Simulation summary

Task: estimate the LC-ωPBE-D3(BJ)/SMD//B3LYP-D4 with no outer waters and a literature proton hydration energy result for the aqueous acid–base equilibrium [TiO(HPO₄)(H₂O)₄] ⇌ H⁺ + [Ti(HPO₄)(OH)₃(H₂O)₂]⁻ (ligand, in any protonation state: phosphate) (remark: the same calculation in ωB97M-V/SMD missed its lab check; the method's mean absolute error on like measurements is 4.1 log units).
Answer: −log₁₀ Ka (T = 25 °C) 2.4

Q: What does r²SCAN ΔSCF on r²SCAN+rVV10 geometries give for a surface Mo atom (bonded to 10 Mo, and to 3 C of the adsorbate; 0.1 Å above the adsorbate-free surface's top heavy atom) beside reacted hexafluorobutadiene (split into C4F4 (on Mo) and 2 × F (on Mo)) on clean Mo(110) (adsorbate coverage of 0.89 per nm²) (remark: its lab check passed, but had no case like this; other products may be lower)?
A: The Mo 3d5/2 binding energy (referenced to the Fermi level, calibrated to one measured line) is 227.83 eV, the XPS chemical shift of Mo 3d5/2 from the substrate component is -0.07 eV, the initial-state contribution to the Mo 3d5/2 core-level shift relative to the substrate peak is -0.01 eV and the Mo 3d5/2 final-state shift vs. the substrate line is -0.06 eV.

Task: estimate the RPBE on r²SCAN+rVV10 geometries result for the short-circuited NiSi₂/o-ZrO₂/NiSi₂ heterostructure (polar Pca2_1 phase, Ni-terminated electrodes, all layers (001)-oriented) (idealized single-domain stack with sharp interfaces, film of 8 cation planes, its in-plane lattice imposed on NiSi₂ (CaF2 prototype), polarization taken as the change from cubic fluorite) (remark: not checked against measurements; the electrode is strained by up to 5.8%).
Answer: out-of-plane electric field in the film (negative when opposite to the polarization) 0.8 MV/cm

Q: What does r²SCAN + T-matrix and Boltzmann transport give for nickel incorporated on the boron sublattice in cubic BAs (defect conc. 1E20/cm3, q = -1, 2 unpaired e⁻, excl. free-carrier scattering) (remark: this method missed its lab check on dopants that give free carriers; leaves out scattering by the defect's spin or reorientation)?
A: The lattice thermal conductivity at 300 K with defect scattering from the mass difference only is 304 W m-1 K-1 and the phonon thermal conductivity at 300 K with defect-induced force-constant changes but no mass difference is 100 W m-1 K-1.

Q: What does non-spin-polarized r²SCAN+rVV10//rev-vdW-DF2 give for CF₃(ads) → CF₂(ads) + F(ads) on the Ir(111) surface (remark: the same calculation in rev-vdW-DF2 missed its lab check; these minima needn't be the lowest)?
A: The forward reaction barrier relative to the local minimum directly before the TS is 0.285 eV and the reverse Ea from the product-side minimum next to the TS is 0.252 eV.

Q: What does r²SCAN with a full core hole give for an O atom (neighbours Ga at 1.89 Å (which has 4 O), Ga at 1.90 Å (4 O), In at 2.15 Å (5 O)) in amorphous InGaZnO4 of low density (4.75 g/cm³) (defect-free, quenched sample 2, 1 eV broadening, energy scale calibrated to ZnO's measured peak) (remark: not checked against measurements; a learned potential made the glass)?
A: The maximum cross-section σ_max of the 1st of 3 O K-edge absorption peaks is 1.18 Mb, the O K-edge absorption cross section at the 2nd of 3 peaks is 0.99 Mb and the O K-edge XANES peak cross-section (peak 3 of 3) is 0.77 Mb.

Q: What does RPBE//rev-vdW-DF2 give for the reaction Cu(P(CH3)3)(acac)* + H* → Cu(P(CH3)3)* + Hacac* on Al-terminated θ-CuAl2(001) (Hacac: acetylacetone (enol), acac: acetylacetonate) (remark: a bond is so stretched that an adsorbate may be little more than its pieces; the barrier may be far too high, as the path may not begin at the reactant's lowest pose; probably too high; only an estimate, as no saddle converged)?
A: The transition-state energy relative to the separately adsorbed reactants is 1.46 eV.

Task: estimate the transition-state theory on ωB97M-V//r²SCAN+rVV10 result for C6H6 adsorbed on a-Al₂O₃ slab with 7.2 surface OH per nm² (1.11 nm² supercell) (remark: not checked against measurements; includes a surface proton's move; one patch of a glass that a learned potential made; the slab has a lower form).
Answer: Arrhenius activation energy Ea,des for desorption of the intact molecule, T = 250 °C 0.60 eV, 150 °C rate constant for desorption as the intact molecule, as log10(k/s⁻¹) 8.0, 250 °C rate constant for desorption as the intact molecule, as log10(k/s⁻¹) 9.4, 350 °C rate constant for desorption as the intact molecule, as log10(k/s⁻¹) 10.3 and 450 °C rate constant for desorption as the intact molecule, as log10(k/s⁻¹) 10.9

Q: What does HISS give for Mn on Si's site in diamond cubic Si (space group Fd-3m) (net spin 4 μB at charge -1 and 5 μB at charge -2) (remark: this method missed its lab check)?
A: The (−1/−2) defect level above the top of the valence band is 1.15 eV and the (−1/−2) defect level below the bottom of the conduction band is 0.27 eV.

Q: What does HSE06-D3(BJ)//r²SCAN+rVV10 give for aniline adsorbed on (101)-oriented α-cristobalite SiO₂ capped with 4.9 Cl atoms per nm² of surface (1.63 nm² supercell) (remark: not checked against measurements)?
A: The molecular adsorption energy, E(surface + molecule) − E(surface) − E(molecule) is -0.48 eV.

Q: What does DLPNO-CCSD(T)/CBS//B3LYP-D4 plus ωB97M-V/SMD solvation give for CH₃C(O)OOH + SiF₃(GeH₃) → CH₃COOH + SiF₃(OGeH₃) (in water) (non-ionized species at 1 mol·L⁻¹ in pure water, solvent not modeled explicitly) (remark: checked against only a few measurements)?
A: The free energy of reaction ΔGr (T = 25 °C) is -479.2 kJ/mol.

Q: What does rev-vdW-DF2 give for CH₃CH₂CH₃(ads) → CH₃CH₂CH₂(ads) + H(ads) on the Ru(101̄1) surface (remark: not checked against measurements)?
A: The reaction energy for separately adsorbed reactants and products is -0.51 eV.

Q: What does rev-vdW-DF2 with HSE06 band edges give for oxygen incorporated on the arsenic sublattice in GaAs (Δμi = 0 for all elements, relative to the elemental phases) (remark: not checked against measurements)?
A: The defect formation energy at mid-gap is -0.68 eV and the thermodynamically stable charge state at EF = E_VBM + Eg/2 is 0.00 e.

Task: estimate the LAK on r²SCAN geometries result for a Zn atom (bonded to 4 O at 1.97 to 2.07 Å) in non-crystalline In–Ga–Zn oxide with [In]:[Ga]:[Zn] = 3:1:2 (quenched sample no. 4, free of defects) (remark: such values missed their lab check; a learned potential made the glass).
Answer: ⁶⁷Zn quadrupole coupling C_Q (eQV_zz/h) 28.2 MHz

Task: estimate the DFT (PBEsol) result for P42/nmc-phase ZrO₂ whose cation sites are 6.25% Cd and whose O sites are 3.12% vacant, the vacancies compensating the dopant (no applied stress, one SQS realization with cell contents Zr₃₀Cd₂O₆₂) (remark: not checked against measurements).
Answer: mean optical dielectric constant 5.51

Q: What does r²SCAN + T-matrix and Boltzmann transport give for arsenic incorporated on the oxygen sublattice in monoclinic Ga₂O₃ (threefold-coordinated O site with two tetrahedral Ga neighbors, -1 charge state, As displaced off-site, free-carrier scattering neglected, defect concentration 1×10²⁰ cm⁻³) (remark: this method missed its lab check on dopants that give free carriers; the defect's scattering is probably a little low; the longest shear waves are probably too slow)?
A: The average rate of phonon scattering by defects at 1 THz is 1.5 ns⁻¹.

Q: What does r²SCAN-D4//ωB97X-D3(BJ) give for the reaction C₂F₃I(g) + e⁻ → CFICF(g) + F⁻(g) (parent molecule: trifluoroiodoethylene) (remark: not checked against measurements)?
A: The Eth (thermochemical, 0 K) is 1.95 eV.

Q: What does r²SCAN+rVV10 give for a wurtzite-structured Al₀.₇₅Sc₀.₂₅N(0001) thin film with titanium-terminated TiB₂(0001) top and bottom electrodes shorted together (t = 8 cation layers, ordered zigzag chains of minority cations, TiB₂ (AlB₂ type) strained to film, monodomain, abrupt interfaces) (remark: not checked against measurements; the electrode is strained by up to 6.8%)?
A: The P⊥(mid-film)/P⊥(bulk) is 102 %.

Q: What does r²SCAN+rVV10 give for FE o-phase ZrO₂ (Pca2_1) containing substitutional Y (12.5% of cations, filling adjacent bc cation planes in turn) and compensating O vacancies (3.12% of O sites) (Zr₂₈Y₄O₆₂ supercell, zero stress) (remark: the polar phase is strongly distorted)?
A: The average effective coordination number of Y is 6.8, the average bond length of Y is 2.286 Å, the average effective coordination number of Zr is 6.6, the average bond length of Zr is 2.143 Å, the average effective coordination number of O is 3.4 and the average bond length of O is 2.156 Å.

Q: What does r²SCAN+rVV10 give for the reaction Si-CH3 + CH3OH → Si-OCH3 + CH4 of one molecule with one Si-CH3 bond in organosilica glass (SiCOH) with Si:CH3 = 3:2 (model composition Si₂₇C₁₈O₄₅H₅₄) (reactant state with the molecule at one bond selected as typical: 1.83 Å long, 3 O and 1 C on the attacked Si, 3 H and 1 Si on the outgoing C, whose other bonds lie at 109°, 111° and 112° to it) (remark: the glass is a bond-switching model)?
A: The r(Si_attacked–C_leaving) is 1.83 Å, the distance from the molecule-derived O to the attacked Si site is 3.76 Å, the distance d(O–H) between the molecule's O and the H being transferred is 0.97 Å and the d(C_leaving–H_transferred) is 2.94 Å.

Task: estimate the PBEsol ΔSCF on HSE06 geometries result for a Si atom (bonded to 4 O at 1.58 to 1.77 Å; 2.4 Å from the defect's centre; 5.3 Å into the amorphous SiO2 from the interface) at interstitial H (charge +1; 5.7 Å into the amorphous SiO2 from the interface) in a stack of a-HfO₂ on a-SiO₂ (remark: atoms' shifts narrowly missed their lab check; one small model of the interface; the frozen core made Si's shifts 12% too large in test molecules).
Answer: Si 2p core-level shift with respect to the mean binding energy in the interior of a-SiO₂ without the defect 1.61 eV, initial-state term of the Si 2p XPS chemical shift, measured from the mean peak position within the amorphous SiO₂ layer of the model without the defect 1.64 eV and final-state contribution to the Si 2p core-level shift relative to the mean line inside defect-free amorphous SiO₂ -0.03 eV

Q: What does HSE06//r²SCAN+rVV10 give for the reaction HCl(g) → HCl(surface, split or whole) on 4H-SiC(0001), with one H on each top Si atom, after adsorbing 3.1 HCl per nm² (0.98 nm² surface cell) (remark: r2SCAN+rVV10 missed its lab check on metals; a rebuilt layer, which a real surface needn't reach; on the hexagonally stacked one of this polytype's two terraces)?
A: The avg. reaction energy, zero to current coverage is -0.30 eV and the average ΔE of reaction over the coverage range from 2.0 per nm² to the present coverage is -0.19 eV.

Task: estimate the ωB97M-V/SMD//B3LYP-D4 result for the second transition state for B–O bond breaking in B₂O₃ wet etching by aqueous HF with H₃O⁺ (cluster model B(OH)₂-OB(OH)₂) (3 further explicit waters, etchant at 1 mol/L, its parts already together, associative path; at this point: 2 H transfers).
Answer: Wiberg bond index of the B–O bond to the leaving group 0.57, q_IAO(central B) 0.99 e and IAO partial charge of the leaving oxygen atom -0.63 e

Q: What does HSE06 ΔSCF on r²SCAN+rVV10 geometries give for an N atom (in C6H18N3Zr; bonded to 2 C and Zr, and to Hf of the surface; one of 2 alike) of the adsorbed product of the step O-H* + Zr(NMe2)4 → O-Zr(NMe2)3* + HNMe2 on OH-terminated m-HfO₂(1̄11) (terminal OH: 2.3 nm⁻², bridging OH: 2.3 nm⁻²) (adsorbate coverage of 0.76 per nm²) (remark: not checked against measurements; the product may have lower forms)?
A: The ΔBE(N 1s) relative to N bound to 2 C and Zr in Zr(NMe2)4(g) is 0.25 eV.